r2SCAN+rVV10 predicts that Pm-3m BaZrO3(110) on P42/nmc HfO2(100) has an ideal work of separation of 1.94 J/m2, a minimum interfacial distance of 2.01 Å and a dipole-induced potential shift at the interface of 0.0293 eV.
r2SCAN+rVV10 predicts that R-3m Bi2Se3(0001) covered by R-3c Al2O3(0001) has an ideal work of separation of 0.397 J/m2, a minimum interfacial distance of 2.73 Å and a dipole-induced potential shift at the interface of 0.396 eV.